linear response in r2SCAN run on Al2Ni3Ti (P-3m1) finished: dimensionless e-ph coupling constant = 0.43
linear response in r2SCAN run on Mo5W (Cmmm) finished: dimensionless e-ph coupling constant = 0.39
linear response in r2SCAN run on Au13Li3 (Amm2) finished: dimensionless e-ph coupling constant = 0.31
linear response in r2SCAN run on AlPtPr (P-62m) finished: dimensionless e-ph coupling constant = 0.78
linear response in r2SCAN run on AgSe2 (Pnnm) finished: dimensionless e-ph coupling constant = 0.55
linear response in r2SCAN run on Cu2TeBr (I-42d) finished: dimensionless e-ph coupling constant = 0.90
linear response in r2SCAN run on Ba3Nb2S7 (I4/mmm) finished: dimensionless e-ph coupling constant = 0.31
linear response in r2SCAN run on Sc5N4 (R-3m) finished: dimensionless e-ph coupling constant = 0.22
linear response in PBEsol run on InNb4C2 (Cmcm) finished: dimensionless e-ph coupling constant = 0.52
linear response in r2SCAN run on Al2Ca3Si2 (Immm) finished: dimensionless e-ph coupling constant = 0.25
linear response in r2SCAN run on Zr4GaP (P4/mcc) finished: dimensionless e-ph coupling constant = 0.32
linear response in r2SCAN run on Ga5Sr (P6/mmm) finished: dimensionless e-ph coupling constant = 1.33